With rev-vdW-DF2, we obtain for Ac2SiI2 (P-3m1) (+1% biaxial strain in the (0001) plane) a volume per atom of 41.2 Å3/atom. Calculations on orthorhombic Y2Pd2Co (Immm, no. 71) (at 15 GPa) with SevenNet-l3i5 (machine-learned potential) yield a volume per atom of 17.9 Å3/atom. With GGA-PBEsol, we obtain for orthorhombic MnCo5Al6 (Cmmm, no. 65) a volume per atom of 11.4 Å3/atom. With PET-OMat-S (machine-learned potential), we obtain for Co2AuSn4 (R-3m) (at 2.5 GPa) a volume per atom of 19.4 Å3/atom.